DFT results

MoCl5 adsorbed on a full inhibitor layer of bis(dimethylamino)dimethylsilane (bound by SiMe2(NMe2)2 + H* → SiC4H12N* + C2H7N; 0.7 per nm²) on model SiOCH: methylated a-SiO₂, 2.8 Si-CH₃ nm⁻², 1.4 OH nm⁻² (lateral cell area: 1.45 nm²) was studied in r2SCAN+rVV10 (remark: not checked against measurements; one patch of a glass that a learned potential made; the adsorbed precursor is ionized, so this holds only at about one per cell; the slab may have a lower form), where its molecular adsorption energy (negative if bound) equals -0.87 eV.